First-principles data

rhombohedral GeTaN3 [R-3] | r²SCAN | formation energy per atom -0.49 eV atom⁻¹
CrVO3 [Ibca] | r2SCAN+U (remark: the magnetic order is undecided) | magnetization M 0.60 μB per atom
Ge2TeS6 [Cc] | r2SCAN+rVV10 | ρ_calc 3.37 g/cm^3 | energy above the convex hull of competing phases 37 meV atom⁻¹ | atomization energy per atom 3.46 eV atom⁻¹
rhombohedral AgRhTe2 [R3m] | r²SCAN | first-stage gravimetric S uptake capacity 2.8 %